DFT results

With PW91, we obtain for Ga7N2P3As2 (space group Imm2) a cell volume per atom of 19.0 Å^3/atom.